Task: estimate the DFT (r2SCAN) result for W₃Mo₅N₈ (P3m1) (at 4 GPa).
Answer: a 2.839 angstrom, unit-cell parameter c 22.90 angstrom, ρ 11.87 g/cm³, average nearest-neighbor distance 2.148 angstrom, distance from tungsten to the closest atom in its first coordination shell 2.120 angstrom and first-shell W bond distance (max.) 2.248 angstrom

Task: estimate the MACE-MPA-0 (machine-learned potential) result for BaLaBiH₈ (C2).
Answer: ΔHf -0.17 eV atom⁻¹

Q: What does PET-OMat-S+D3(BJ) (machine-learned potential) give for Ga₅PAs₄ (Cm) (remark: without LO-TO splitting)?
A: The top zone-centre optical mode is 351 cm-1.

Q: What does DFT-PBE give for B2 RhAl?
A: The cell volume per atom is 13.5 Å³ per atom.